## SrCu2O4 (I4_1/a), Cl_{O} defect
r²SCAN with HSE06 band edges results
transition level above valence band (+1/0): 1.65 eV
transition level below conduction band (+1/0): 0.66 eV

## Ti2Ru3As2 (10-11) surface (R3m), outermost layer Ti, subsurface Ru, As, Ru, Ti and Ru, from the bulk band edges
r2SCAN results
electron affinity: 2.60 eV

## Lu3ScO6 (R-3), v_{O} defect, 18f (0.03, 0.21, 0.4)
DD-RSH-CAM results
transition level above valence band (+2/+1): 3.89 eV
transition level below conduction band (+2/+1): 3.42 eV
transition level above valence band (+1/0): 5.00 eV
transition level below conduction band (+1/0): 2.32 eV
transition level above valence band (0/-1): 6.92 eV
transition level below conduction band (0/-1): 0.40 eV

## shandite Co3In2S2 (10-11) surface, outermost layer CoIn, subsurface S
r2SCAN results
work function: 4.27 eV

## hexagonal gallium nitride, Al_{Ga}–v_{Ga} complex
HSE06 results
transition level above valence band (-2/-3): 2.22 eV
transition level below conduction band (-2/-3): 0.98 eV

## rock-salt PbTe (Fm-3m), neutral Pb vacancy, Pb-rich
r²SCAN+rVV10 results
unrelaxed formation energy: 2.30 eV
change of net moment: 0.0 μB

## Li3SbO4 (lithium orthoantimonate) (P2/c), Ni_{Li} defect, 2e site, x = 0, y = 0.65, z = 0.25, in the growth limit that most favours the defect
r²SCAN with HSE06 band edges results
remark: further charges may be stable
formation energy with Fermi level at valence band top (charge +3): -4.39 eV
formation energy with Fermi level at valence band top (charge +2): -4.00 eV
formation energy with Fermi level at valence band top (charge +1): -2.68 eV
formation energy with Fermi level at valence band top (charge 0): 2.21 eV

## CaCl2 (calcium chloride) (P4_2/mnm), (100) facet, outermost layer Cl, subsurface Ca
r²SCAN+rVV10 results
outer atoms move out from slab middle (Cl): 0.06 Å

## double perovskite Ba2DySbO6, v_{O} defect, at the defect's most favorable μ limit
r²SCAN with HSE06 band edges results
remark: further charges may be stable
formation energy with Fermi level at valence band top (charge +2): -3.67 eV
formation energy with Fermi level at valence band top (charge +1): -1.13 eV
formation energy with Fermi level at valence band top (charge 0): 1.52 eV

## ABW-type LiZnPO4·H2O (110) surface, outermost layer H, subsurface O, half a plane of Li2H4, O, O, H and ZnPO2
r2SCAN results
surface energy: 0.48 J/m2

## WO(SO4)2 (110) surface (P2_1/c), outermost layer 2 O (out of 3 O), subsurface O, O (out of 3 O) and OS, from the bulk band edges
HSE06 results
electron affinity: 4.80 eV

## ScAsS (001) surface (Pnma), outermost layer Sc, subsurface S, from the bulk band edges
r2SCAN results
electron affinity: 5.74 eV